Simulation summary

When MoCl5 adsorbed on bare bixbyite Y2O3(111) (coverage 0.52 per nm², intact) is calculated with r2SCAN+rVV10 (remark: at best metastable, as a reacted form is lower in r2SCAN+rVV10), the E_def(surface) is 2.10 eV, the deformation energy of the adsorbate is 1.92 eV, the adsorbate-surface interaction energy E_int at the adsorbed geometry is -8.31 eV, the ΔEc,nl on adsorption (nonlocal dispersion term) is -0.55 eV, the adsorption ΔZPE is 0.02 eV and the ω_max of the adsorbate (harmonic) is 736 cm⁻¹.
We ran r2SCAN+rVV10 on SiF4 adsorbed on Si(100)-(2×1), with one F on each dimer atom (coverage 0.85 per nm², intact) and found that its E_def(surface) is 0.01 eV, its deformation energy of the adsorbate is 0.01 eV, its adsorbate-surface interaction energy E_int at the adsorbed geometry is -0.44 eV, its ΔEc,nl on adsorption (nonlocal dispersion term) is -0.21 eV, its adsorption ΔZPE is 0.02 eV and its ω_max of the adsorbate (harmonic) is 1031 cm⁻¹.
When atomic Cl adsorbed on bare Mo(110) (coverage 0.89 per nm²) is calculated with r2SCAN+rVV10, the E_def(surface) is 0.10 eV, the adsorbate-surface interaction energy E_int at the adsorbed geometry is -4.67 eV, the ΔEc,nl on adsorption (nonlocal dispersion term) is -0.18 eV, the adsorption ΔZPE is 0.03 eV and the ω_max of the adsorbate (harmonic) is 277 cm⁻¹.
When NMe3 adsorbed on amorphous SiO2 with 2.1 OSiMe3 and 2.1 OH per nm² (coverage 0.69 per nm², intact) is calculated with r2SCAN+rVV10 (remark: one small patch, and a learned potential made the glass; the surface is metastable, as it has a lower form), the E_def(surface) is 0.02 eV, the deformation energy of the adsorbate is 0.00 eV, the adsorbate-surface interaction energy E_int at the adsorbed geometry is -0.45 eV and the ΔEc,nl on adsorption (nonlocal dispersion term) is -0.32 eV.
When SiMe2Cl2 adsorbed on fluorinated α-Al2O3(0001), with 15.3 bridging F per nm² (undissociated, 0.73 molecules/nm²) is calculated with r2SCAN+rVV10, the E_def(surface) is 0.00 eV, the deformation energy of the adsorbate is 0.00 eV, the adsorbate-surface interaction energy E_int at the adsorbed geometry is -0.33 eV and the ΔEc,nl on adsorption (nonlocal dispersion term) is -0.26 eV.
We ran r2SCAN+rVV10 on S atom adsorbed on the clean Rh(111) surface (coverage of 1.01 nm⁻²) and found that its E_def(surface) is 0.15 eV, its adsorbate-surface interaction energy E_int at the adsorbed geometry is -5.89 eV, its ΔEc,nl on adsorption (nonlocal dispersion term) is -0.21 eV, its adsorption ΔZPE is 0.05 eV and its ω_max of the adsorbate (harmonic) is 387 cm⁻¹.
We ran r2SCAN+rVV10 on MoCl5 adsorbed on hydroxylated anatase TiO2(001), with 4.7 terminal OH per nm² (coverage 0.78 per nm², intact) (remark: the real surface's reconstruction is left out) and found that its E_def(surface) is 0.43 eV, its deformation energy of the adsorbate is 0.58 eV, its adsorbate-surface interaction energy E_int at the adsorbed geometry is -2.39 eV, its ΔEc,nl on adsorption (nonlocal dispersion term) is -0.46 eV, its adsorption ΔZPE is 0.02 eV and its ω_max of the adsorbate (harmonic) is 407 cm⁻¹.
When atomic Cl adsorbed on diamond(111), with one H on each top C atom (coverage of 1.14 nm⁻²) is calculated with r2SCAN+rVV10 (remark: the gap nearly closes, so it's sensitive to the cell and method), the E_def(surface) is 0.02 eV, the adsorbate-surface interaction energy E_int at the adsorbed geometry is -1.23 eV, the ΔEc,nl on adsorption (nonlocal dispersion term) is -0.10 eV, the adsorption ΔZPE is 0.01 eV and the ω_max of the adsorbate (harmonic) is 113 cm⁻¹.
When aniline adsorbed on Ir(111), with a quarter layer of O in fcc hollows (2×2) (undissociated, 0.98 molecules/nm²) is calculated with r2SCAN+rVV10 (remark: a bond of the surface opens), the E_def(surface) is 2.69 eV, the deformation energy of the adsorbate is 3.31 eV, the adsorbate-surface interaction energy E_int at the adsorbed geometry is -8.13 eV and the ΔEc,nl on adsorption (nonlocal dispersion term) is -0.91 eV.
We ran r2SCAN+rVV10 on SiH2 adsorbed on bare monoclinic HfO2(-111) (coverage 0.76 per nm², intact) (remark: a bond of the surface opens) and found that its E_def(surface) is 5.83 eV, its deformation energy of the adsorbate is 0.11 eV, its adsorbate-surface interaction energy E_int at the adsorbed geometry is -7.93 eV, its ΔEc,nl on adsorption (nonlocal dispersion term) is -0.22 eV, its adsorption ΔZPE is 0.24 eV and its ω_max of the adsorbate (harmonic) is 2245 cm⁻¹.
We ran r2SCAN+rVV10 on (benzene)(1,3-cyclohexadiene)ruthenium adsorbed on bare RuO2(110) (coverage 0.85 per nm², intact) (remark: partly dissociated, with a bond stretched by over 18%; the slab's magnetism is unchecked; the slab's magnetism is probably much exaggerated; at best metastable, as a reacted form is lower in r2SCAN+rVV10) and found that its E_def(surface) is 0.37 eV, its deformation energy of the adsorbate is 2.44 eV, its adsorbate-surface interaction energy E_int at the adsorbed geometry is -4.60 eV and its ΔEc,nl on adsorption (nonlocal dispersion term) is -0.93 eV.
When trimethyl(pyrrolidino)silane adsorbed on Ru(0001), with a full layer of H in fcc hollows (undissociated, 0.99 molecules/nm²) is calculated with r2SCAN+rVV10, the E_def(surface) is 0.00 eV, the deformation energy of the adsorbate is 0.04 eV, the adsorbate-surface interaction energy E_int at the adsorbed geometry is -0.82 eV and the ΔEc,nl on adsorption (nonlocal dispersion term) is -0.64 eV.
We ran r2SCAN+rVV10 on pyrrole adsorbed on bare θ-TaN(0001), ending in Ta (coverage 1.12 per nm², intact) (remark: the surface is metastable, as it has a lower form) and found that its E_def(surface) is 0.15 eV, its deformation energy of the adsorbate is 4.70 eV, its adsorbate-surface interaction energy E_int at the adsorbed geometry is -8.70 eV and its ΔEc,nl on adsorption (nonlocal dispersion term) is -0.60 eV.
We ran r2SCAN+rVV10 on AlMe3 adsorbed on bare 4H-SiC(11-20) (undissociated, 0.93 molecules/nm²) and found that its E_def(surface) is 0.90 eV, its deformation energy of the adsorbate is 4.49 eV, its adsorbate-surface interaction energy E_int at the adsorbed geometry is -8.69 eV and its ΔEc,nl on adsorption (nonlocal dispersion term) is -0.46 eV.
When NiCp2 adsorbed on bare CoSi2(111), ending in a Si-Co-Si trilayer (coverage 0.91 per nm², intact) is calculated with r2SCAN+rVV10 (remark: partly dissociated, with a bond stretched by over 18%), the E_def(surface) is 0.27 eV, the deformation energy of the adsorbate is 3.29 eV, the adsorbate-surface interaction energy E_int at the adsorbed geometry is -4.90 eV and the ΔEc,nl on adsorption (nonlocal dispersion term) is -0.75 eV.
When NEt3 adsorbed on bare Co(0001) (undissociated, 1.19 molecules/nm²) is calculated with r2SCAN+rVV10, the E_def(surface) is 0.24 eV, the deformation energy of the adsorbate is 0.23 eV, the adsorbate-surface interaction energy E_int at the adsorbed geometry is -1.61 eV and the ΔEc,nl on adsorption (nonlocal dispersion term) is -0.66 eV.
We ran r2SCAN+rVV10 on pyridine adsorbed on GaN(0001), with NH2 on three in four of the top Ga atoms and NH3 on the rest (undissociated, 0.95 molecules/nm²) (remark: the slab has an unscreened polarization field) and found that its E_def(surface) is 0.01 eV, its deformation energy of the adsorbate is 0.00 eV, its adsorbate-surface interaction energy E_int at the adsorbed geometry is -0.53 eV and its ΔEc,nl on adsorption (nonlocal dispersion term) is -0.30 eV.
We ran r2SCAN+rVV10 on atomic Cl adsorbed on bare tetragonal W2N(001), of the β-Mo2N type (coverage of 0.68 nm⁻²) (remark: the surface is metastable, as it has a lower form) and found that its E_def(surface) is 0.13 eV, its adsorbate-surface interaction energy E_int at the adsorbed geometry is -4.69 eV, its ΔEc,nl on adsorption (nonlocal dispersion term) is -0.17 eV, its adsorption ΔZPE is 0.03 eV and its ω_max of the adsorbate (harmonic) is 250 cm⁻¹.
When HfCl₄ on fluorinated rutile GeO₂(110) (5.6 terminal F and 5.6 bridging F per nm²) (undissociated, 0.93 molecules/nm²) is calculated with r2SCAN+rVV10, the E_def(surface) is 0.07 eV, the deformation energy of the adsorbate is 0.32 eV, the adsorbate-surface interaction energy E_int at the adsorbed geometry is -0.96 eV, the ΔEc,nl on adsorption (nonlocal dispersion term) is -0.40 eV, the adsorption ΔZPE is 0.02 eV and the ω_max of the adsorbate (harmonic) is 392 cm⁻¹.
We ran r2SCAN+rVV10 on SnCl₄ adsorbate on a clean NiSi(010) substrate, space group Pnma (No. 62, standard setting), b shortest (undissociated, 0.89 molecules/nm²) (remark: partly dissociated, with a bond stretched by over 18%; the thin slab distorts; the surface is metastable, as it has a lower form; at best metastable, as a reacted form is lower in r2SCAN+rVV10) and found that its E_def(surface) is 0.19 eV, its deformation energy of the adsorbate is 3.63 eV, its adsorbate-surface interaction energy E_int at the adsorbed geometry is -7.50 eV, its ΔEc,nl on adsorption (nonlocal dispersion term) is -0.59 eV, its adsorption ΔZPE is 0.01 eV and its ω_max of the adsorbate (harmonic) is 397 cm⁻¹.
We ran r2SCAN+rVV10 on SiBr4 adsorbed on bare RuAl(110) (coverage 1.00 per nm², intact) (remark: at best metastable, as a reacted form is lower in r2SCAN+rVV10) and found that its E_def(surface) is 0.09 eV, its deformation energy of the adsorbate is 0.04 eV, its adsorbate-surface interaction energy E_int at the adsorbed geometry is -1.39 eV, its ΔEc,nl on adsorption (nonlocal dispersion term) is -0.55 eV, its adsorption ΔZPE is 0.01 eV and its ω_max of the adsorbate (harmonic) is 481 cm⁻¹.
When AlCl₃ on mono-Cl-terminated Ge(100)-(2×1), both dimer atoms carrying one Cl each (undissociated, 0.78 molecules/nm²) is calculated with r2SCAN+rVV10, the E_def(surface) is 0.36 eV, the deformation energy of the adsorbate is 0.10 eV, the adsorbate-surface interaction energy E_int at the adsorbed geometry is -1.29 eV, the ΔEc,nl on adsorption (nonlocal dispersion term) is -0.53 eV, the adsorption ΔZPE is 0.03 eV and the ω_max of the adsorbate (harmonic) is 588 cm⁻¹.
We ran r2SCAN+rVV10 on clean GaP(110) with adsorbed H₂O (undissociated, 0.80 molecules/nm²) and found that its E_def(surface) is 0.17 eV, its deformation energy of the adsorbate is 0.02 eV, its adsorbate-surface interaction energy E_int at the adsorbed geometry is -1.28 eV, its ΔEc,nl on adsorption (nonlocal dispersion term) is -0.11 eV, its adsorption ΔZPE is 0.10 eV and its ω_max of the adsorbate (harmonic) is 3490 cm⁻¹.
We ran r2SCAN+rVV10 on HfCl₄ on a fluorinated bixbyite In₂O₃(111) slab with 3.4 F in bridging sites per nm² (undissociated, 0.56 molecules/nm²) (remark: a bond of the surface opens) and found that its E_def(surface) is 2.71 eV, its deformation energy of the adsorbate is 2.09 eV, its adsorbate-surface interaction energy E_int at the adsorbed geometry is -7.59 eV, its ΔEc,nl on adsorption (nonlocal dispersion term) is -0.59 eV, its adsorption ΔZPE is 0.03 eV and its ω_max of the adsorbate (harmonic) is 403 cm⁻¹.